Simulation summary

| Formula | Symmetry | Functional | Remark | Energy of mixing from CoNi3Ge2Si2 and IrNi3Ge2Si2 in the Pm structure [meV/atom] |
|---|---|---|---|---|
| CoIrNi6Ge4Si4 | #6 | LDA | doubtful: it includes the strain energy of another functional's geometry | 0.629 |